Calculated properties

- monoclinic PbBeF6 (lead beryllium fluoride) [P2_1/m]: r2SCAN meta-GGA enthalpy of formation -2.57 eV/atom
- orthorhombic beryllium silicate (Be2SiO4) [Pmn2_1]: r2SCAN meta-GGA net spin moment 0.00 μB per atom
- cubic AcRhO3 (actinium rhodium oxide) [Pm-3m]: r2SCAN meta-GGA first-step weight loss due to O2 release 6.3 %
- monoclinic Ag5H2F12 [C2/m]: HSE06 hybrid DFT computed band gap 2.64 eV
- NiAu4S3 [Pm]: r²SCAN+rVV10 theoretical density 11.03 g/cc, ΔE vs. competing phases 57 meV atom⁻¹, atomization energy per atom 3.81 eV/atom, DOS at EF 0.18 per eV per atom
- monoclinic Y2Zn2TaN5 (yttrium zinc tantalum nitride) [Pm]: r2SCAN meta-GGA enthalpy of formation -1.15 eV/atom
- monoclinic Cr16GaCd6GeAsS31 [Cm]: HSE06 hybrid DFT computed band gap 1.02 eV
- Al2(CO3)2(O2) [Pbam]: r²SCAN+rVV10 net spin moment 0.00 μB per atom
- CaNiN2 [Pm]: r2SCAN meta-GGA atomic volume 14.9 Å3/atom
- C6Te2F12 [P21/c]: diffusion Monte Carlo on cohesion (with LDA's fixed nodes) DMC cohesive energy 4.29 eV/atom
- hexagonal K4S2CO3 [P-6m2]: r2SCAN meta-GGA net spin moment 0.00 μB per atom
- L12 Pt3Cr, (221) surface plane: r2SCAN meta-GGA surface energy per unit area 2.03 J m⁻²
- orthorhombic N2H8KSiF7 [P2_12_12_1], (011) surface plane: r2SCAN meta-GGA ionisation energy 8.29 eV
- triclinic C3Sb5As [P-1]: r²SCAN+rVV10 enthalpy of formation 0.02 eV/atom
- Cr2TeO6 [P42/mnm]: r²SCAN+U theoretical density 5.79 g/cc, ΔE vs. competing phases -124 meV atom⁻¹
- orthorhombic HfGeS3 [Pnma]: HSE06 hybrid DFT computed minimum direct band gap 1.62 eV, computed Eg^SOC 1.60 eV